First-principles data

## TaIr4Al5 (P4/mmm), (110) surface, 8.3 Å film
r²SCAN results
work function φ: 4.85 eV

## TaNbAu4 (Cmmm)
PBEsol results
compression modulus: 213 GPa